Computed values

compound & symmetry & system & functional & remark & result \\
\hline
aqueous Si-O scission with H$_{3}$PO$_{4}$ as the etching species (Si(OH)$_{3}$-OSi(OH)$_{3}$ cluster for SiO$_{2}$) & - & 2 further explicit waters, etchant at 1 mol/L, associative path & ωB97M-V/SMD//B3LYP-D4 & this method missed its lab check; the change with temperature is unreliable & Gibbs energy barrier at 80 °C (largest rise from the reactants or any minimum reached first) 79.5 kJ/mol; log10 of the Eyring rate per bond in s⁻¹ (80 °C, 1 mol/L of etchant) 1.1; Gibbs energy barrier at 160 °C (largest rise from the reactants or any minimum reached first) 95.4 kJ/mol; log10 of the Eyring rate per bond in s⁻¹ (160 °C, 1 mol/L of etchant) 1.4 \\
GeO$_{2}$ glass & - & reaction Ge-O + HBr → Ge-Br + H-O of one molecule with one Ge-O bond, mean over 3 typical bonds & PBE0-D3(BJ) on r²SCAN+rVV10 geometries & the same calculation in r2SCAN+rVV10 missed its lab check on reaction energies; a learned potential made the glass; at some sites the attacked bond doesn't fully break & reaction energy (from the free gas and the empty glass, negative if favourable) 0.44 eV \\
O$_{3}$ on GaN(10$\bar{1}$0) where each outermost Ga holds one NH$_{2}$ and each outermost N holds one H & - & coverage 1.01 per nm², reacted: split into NOH2 (with NH2 from the surface, unbound) and O2 (on Ga), 1 O-O bond opened & HSE06-D3//r²SCAN+rVV10 & not checked against measurements; other products may be lower & reactive adsorption energy from the gas (negative if exothermic) -1.47 eV \\
(001)-oriented monoclinic HfO$_{2}$ on amorphous SiO$_{2}$ & - & O atom (bonded to 1 O at 1.44 Å, 1 Si at 1.74 Å and 1 Hf at 2.17 Å; 1.7 Å from the defect's centre; 0.5 Å into the monoclinic HfO2 from the interface) at a regular Si atom (as a self-trapping site) (charge +2; 0.6 Å into the amorphous SiO2 from the interface) in a stack & DFT-HSE06 & one small model of the interface & intrinsic-atomic-orbital (IAO) charge of O (ground state) -0.43 e \\
aqueous [Pt(C6H5N3)(OH)4(H2O)] & - & octahedral, singlet, ligand bound by 1 ring N, protonated at ring N; ligand, in any protonation state: benzotriazole & B3LYP-D4/C-PCM with no outer waters & - & highest harmonic wavenumber 3767 cm-1 \\
reaction of the HF$_{2}$⁻ anion with SiH$_{2}$(GeH$_{3}$)–GeH$_{3}$ (model compound for SiGe) that cleaves the Si–Ge linkage in water & - & 2 further explicit waters, etchant at 1 mol/L, an alternative to the lowest path found, associative path & ωB97M-V/C-PCM//B3LYP-D4 & this method missed its lab check; ωB97M-V's barriers for Ge and SiGe are far above those from measured etch rates & Gibbs energy barrier at 25 °C (largest rise from the reactants or any minimum reached first) 95.4 kJ/mol \\
formation of CdCl(OH)(H$_{2}$O)$_{2}$ and TeH$_{2}$ from HCl and Cd(OH)(TeH)(H$_{2}$O)$_{2}$ in aqueous solution & - & undissociated molecules at 1 mol/L in pure water, no explicit solvent & ωB97M-V/SMD//B3LYP-D4 & checked against only a few measurements & Gibbs energy of reaction at 25 °C -15.3 kJ/mol; electronic energy of reaction -10.6 kJ/mol \\
m-zirconia & - & Al$_{\mathrm{Zr}}$–Al$_{\mathrm{Zr}}$, charge -1, spin 1/2, about C1 symmetry, nucleus: Zr with 7 O at 2.03 to 2.33 Å, 2.22 Å from the atom with the most spin & DD-PBE0 on HSE06 geometries & this charge is never the stable one; the isotropic part is numerically unsure by about 3 MHz; the isotropic part lacks core polarization & isotropic ⁹¹Zr hyperfine coupling a -1.29 MHz \\
Si3Ge (P-4m2) with Pb on 4.17% of the Si sites (1.5×10²¹ cm⁻³) & - & ordered alloy, periodic array of neutral dopants, site beside 2 Si and 2 Ge, at the undoped r2SCAN lattice, site symmetry mm2, no spin-orbit coupling & LAK on r²SCAN geometries & not checked against measurements; another form is close in energy, and other methods may prefer it & band velocity relative to the undoped band's (corrected for the array's band folding, conduction band, at the level that one electron per dopant would reach) 1; spectral weight kept by the unfolded band (conduction band, at the level that one electron per dopant would reach) 95 %; share of the band on Pb (conduction band, at the level that one electron per dopant would reach) 4.4 %; share of the band on the replaced atom before doping (conduction band, at the level that one electron per dopant would reach) 3.0 % \\
palladium silicide & P$\bar{6}$2m, No. 189 & Mn$_{\mathrm{Si}}$ center, the lowest of the inequivalent sites, rich limits set by the pure elements or spontaneous vacancies, ignoring other compounds & optB86b-vdW on r²SCAN geometries & not checked against measurements & solution energy (Pd-rich, Mn from bulk Mn) -0.40 eV; solution energy (Si-rich, Mn from bulk Mn) 1.63 eV \\
bixbyite indium oxide & Ia$\bar{3}$, No. 206 & F$_{\mathrm{i}}$–Hf$_{\mathrm{In}}$, charge +1, spin 1/2, on the In site with 6 O at a mean 2.19 Å, about C1 symmetry, nucleus: In with 6 O at 2.11 to 2.34 Å, 2.34 Å from the atom with the most spin & DFT-HSE06 & a lower, rearranged state exists; the isotropic part lacks core polarization & isotropic ¹¹⁵In hyperfine coupling a -36.9 MHz; axial ¹¹⁵In hyperfine coupling b (A∥ = a + 2b) -1.29 MHz \\
Si(111), with one OH on each top Si atom, after replacing 5.2 OH per nm² by Cl & - & removal of one surface atom as SiCl(g), 1.15 nm² cell & RPBE//r²SCAN+rVV10 & not checked against measurements; an upper bound & removal energy (at the easiest site found, with any ligands taken from the surface) 4.91 eV \\
ordered Ga$_{0.5}$Al$_{0.5}$Sb & P$\bar{4}$m2, No. 115 & Gd$_{\mathrm{Al}}$ center, an ordered alloy & DD-RSH-CAM & - & distance from the Gd atom to its nearest neighbour, Sb (charge 0) 2.94 Å; displacement of the Gd atom from the lattice site (charge 0) 2.26 Å \\
Co at the Σ7 (321)[-111] symmetric tilt grain boundary in fcc Ir & - & one solute atom per 0.83 nm² & DFT-r2SCAN & not checked against measurements & free-surface segregation energy from a substitutional site in bulk Ir (negative if bound) (solute at its most stable site on either fracture surface) -0.76 eV \\
zinc-blende InP & F-43m & O on P's site next to Si on In's site, charge +2 & DFT-r2SCAN & - & Bader charge of In (mean over 2 atoms 4.2 Å from the defect's centre) 0.83 e; Bader charge of P (mean over 2 atoms 4.7 Å from the defect's centre) -0.81 e; Bader charge of In (mean over 2 atoms 4.9 Å from the defect's centre) 0.83 e \\
Si DB backed by three C atoms near the 4H-SiC(0001)/Al$_{2}$O$_{3}$ interface & - & 0.8 Å into the 4H-SiC from interface 1, the Si face, (0001), of 4H-SiC against Al2O3, total charge 0, reaction: Si-H → H in one of that atom's back bonds & RPBE & one path at one site in one model; the same calculation in HSE06 missed its lab check & forward barrier 3.19 eV; reverse barrier 0.13 eV; reaction energy (final less initial state) 3.06 eV \\
rutile titanium dioxide & P4$_{2}$/mnm, No. 136 & V$_{\mathrm{O}}$–Ga$_{\mathrm{Ti}}$, charge 0, spin 1/2, about C1 symmetry, nucleus: Ti with 6 O at 1.86 to 2.03 Å, 2.83 Å from the atom with the most spin & DD-PBE0 on HSE06 geometries & not checked against measurements; the defect's images may have set the spin's place & quadrupole coupling eQVzz/h of ⁴⁷Ti 23.1 MHz \\
reaction Zr(CH3)2Cp2(g) + 2 SiHCl3(g) + 6 H2(g) → ZrSi2(s) + 6 C2H4(g) + 6 HCl(g) & - & - & rev-vdW-DF2 & this method missed its lab check, putting depositions too far uphill & electronic reaction energy 5.64 eV; reaction free energy with each gas at 1 bar (200 °C) 3.42 eV; reaction free energy with each gas at 1 bar (300 °C) 2.86 eV; reaction free energy with each gas at 1 bar (400 °C) 2.32 eV \\
AlMo$_{3}$ & Pm$\bar{3}$n, No. 223 & Ca dissolved, rich limits set by the pure elements or spontaneous vacancies, ignoring other compounds & PBEsol on r²SCAN geometries & the same calculation in r2SCAN missed its lab check; this route is in doubt & equilibrium activation energy of diffusion by Mo vacancies, from its most stable site (Mo-rich) 6.07 eV; equilibrium activation energy of diffusion by Mo vacancies, from its most stable site (Al-rich) 5.75 eV \\
oxygen vacancy (V_O) in the vicinity of the GeO$_{2}$/Ge(001) interface & - & 2.1 Å into the amorphous GeO2 from interface 1, total charge 0, reaction: Ge-Ge + H2O → Ge-OH + H-Ge & DFT-r2SCAN & one path at one site in one model; r2SCAN's zero-point terms may not suit the hybrids; only H's modes are counted, with one too many at the saddle; not checked against measurements & zero-point correction to the forward barrier (with hydrogen) -0.048 eV; zero-point correction to the forward barrier (with deuterium) -0.034 eV; zero-point correction to the reverse barrier (with hydrogen) 0.050 eV; zero-point correction to the reverse barrier (with deuterium) 0.035 eV; zero-point correction to the reaction energy (with hydrogen) -0.098 eV; zero-point correction to the reaction energy (with deuterium) -0.070 eV \\
gas-phase abstraction Co(EtCp)2 + OH → Co(cyclo[C(CHCH3)CHCHCHCH])(EtCp) + H2O & - & - & ωB97X-D3(BJ) & - & C-H distance (reacting bond in the first reactant) 1.10 Å; C-H Mayer bond order (reacting bond in the first reactant) 0.94; Hirshfeld charge on the Co in the first reactant 0.11 e; Hirshfeld charge on the C at the reaction site in the first reactant -0.07 e \\
theta-Al2O3 & C2/m & F on O's site next to F on O's site, in its lowest form at each charge & DFT-HSE06 & the supercell may bias an open shell's anisotropy; not checked against measurements & transition level above the valence band top at a hydrostatic volume change of -1.5% (0/-1) 6.233 eV; transition level above the valence band top at a hydrostatic volume change of +1.5% (0/-1) 6.121 eV; transition level above the valence band top at -2% biaxial strain in the (001) plane (0/-1) 6.061 eV; transition level above the valence band top at +2% biaxial strain in the (001) plane (0/-1) 6.290 eV; transition level above the valence band top at -1% strain under uniaxial stress along [100] (0/-1) 6.184 eV; transition level above the valence band top at +1% strain under uniaxial stress along [100] (0/-1) 6.164 eV \\
amorphous InZnO_x (In/Zn = 2/1) & - & O atom (bonded to 2 In and 2 Zn; 3.70 Å from the defect) at an O vacancy holding one H (charge -1; as H on metal; the missing O was bonded to 3 In; nearest metals In at 1.7 Å, In at 2.3 Å, In at 2.5 Å, In at 3.0 Å and In at 3.0 Å) & HSE06 on r²SCAN geometries & such values missed their lab check; a learned potential made the glass; the structure isn't a minimum in HSE06; it may ionize in a larger cell; metals trap two of the electrons, and in HSE06 such forms are almost never as stable as charge +1 & quadrupole coupling C_Q of ¹⁷O 2.23 MHz \\
the gas-phase dissociation Ti(OMe)4 → Ti(OMe)3 + OCH3 & - & - & CCSD(T)//ωB97X-D3(BJ) & not checked against measurements & bond dissociation energy at 0 K 4.16 eV \\
amorphous InZnO_x (In/Zn = 1/3) & - & O atom (bonded to 5 Zn; to 4 Zn without the defect; 2.53 Å from the defect) at an O vacancy with one H 2.2 Å away (charge -1; as H on metal; the missing O was bonded to 1 In and 3 Zn; the metals nearest to the vacant site are Zn at 1.6 Å, In at 1.9 Å, Zn at 2.1 Å, Zn at 2.2 Å and Zn at 3.2 Å) & DFT-r2SCAN & such values missed their lab check; a learned potential made the glass; the structure isn't a minimum in HSE06; it may ionize in a larger cell; metals trap two of the electrons, and in HSE06 such forms are almost never as stable as charge +1 & quadrupole coupling C_Q of ¹⁷O 1.56 MHz; field-gradient asymmetry η 0.61 \\
Si on Ga's site with added H near the interface of SiO2 on the polar faces of GaN & - & 3.3 Å into the GaN from interface 1, the Ga face, (0001), of GaN against SiO2 & DFT-HSE06 & one site in one model; not checked against measurements & passivation reaction energy (negative if exothermic) exchanging atoms with H2 molecules (Fermi level at mid-gap of GaN) 0.60 eV \\
β-Si$_{3}$N$_{4}$(0001) surface with 6.0 NH$_{2}$/nm² and 6.0 NH/nm² & - & reaction N-H* + SiH2Me2 → N-SiHMe2* + H2 (first ligand exchange), 1.50 nm² cell & r²SCAN+rVV10 & - & highest occupied level of the slab (after the step, with any gaseous product gone, relative to vacuum) -4.44 eV; lowest unoccupied level of the slab (after the step, with any gaseous product gone, relative to vacuum) -0.59 eV; change in the cell's outward dipole (after the step, with any gaseous product gone, from the surface before the step) -0.16 e Å \\
amorphous GaZnO_x (Ga/Zn = 1/5) & - & Zn atom (bonded to 5 O at 2.01 to 2.34 Å), defect-free, quenched sample 5 & DFT-r2SCAN & such values missed their lab check; a learned potential made the glass; the sign means little, as η is near 1 & quadrupole coupling C_Q of ⁶⁷Zn 13.0 MHz; field-gradient asymmetry η 0.92 \\
otherwise H-covered Ge(001) with a (2×1) reconstruction & - & reaction Br* + H* → HBr(g) (recombinative desorption) at facing atoms of two dimer rows (Ge-Br and Sn-H), 2.56 nm² cell & r²SCAN+rVV10 & this method missed its lab check on barriers; a spin crossing wasn't calculated; a state with two lone dangling bonds may have a lower, spin-polarized form; no saddle was found & activation barrier 2.24 eV \\
ordered Hf$_{0.5}$Zr$_{0.5}$O$_{2}$ & Pc, No. 7 & Y$_{\mathrm{Zr}}$–W$_{\mathrm{Hf}}$, polar orthorhombic phase, Hf and Zr in alternate (001) planes, charge -1, spin 1, about C1 symmetry, nucleus: O with 1 W at 2.05 Å, 1 Hf at 2.14 Å and 1 Zr at 2.16 Å, 2.05 Å from the atom with the most spin & DFT-HSE06 & - & principal ¹⁷O hyperfine value (smallest in size) -1.16 MHz; principal ¹⁷O hyperfine value (middle in size) 1.20 MHz; principal ¹⁷O hyperfine value (largest in size) 6.89 MHz; core-polarization part of the isotropic ¹⁷O hyperfine coupling 1.65 MHz \\
polar Pca2_1 HfO$_{2}$(001) slab between the N faces of two TiN(111) electrodes shorted together & - & 8 cation planes thick, rock-salt TiN strained to fit the film, abrupt single-domain model, polarization counted from cubic fluorite & TASK on r²SCAN+rVV10 geometries & the same calculation in r2SCAN+rVV10 missed its lab check; an electrode reconstructed; includes any change in the interface's bonding & change in the electron barrier on polarization switching (pointing away from the electrode minus toward it) -2.04 eV \\
first transition state in the aqueous oxidation of the Si-Si bond of SiF$_{3}$-SiH$_{2}$OH (a cluster model of silicon) by H$_{2}$O$_{2}$ & - & 3 further explicit waters, etchant at 1 mol/L, multistep oxidation; at this point: Si-O forms & B3LYP-D4/C-PCM & - & Si-Si distance (bond to the leaving group) 2.347 Å; magnitude of the imaginary frequency 69 cm-1; Si-O distance (forming bond) 2.195 Å; angle between the forming bond and the bond to the leaving group 90 degrees \\